DFT results

LaK<sub>2</sub>RbI<sub>6</sub> [R3, No. 146]
functional: r²SCAN
lowest optical phonon frequency at Γ (imaginary shown as negative): 24.63 cm⁻¹
average high-frequency dielectric constant: 2.893
polarization-averaged long-wavelength refractive index: 1.701
birefringence Δn (n<sub>e</sub> − n<sub>o</sub>): 0.006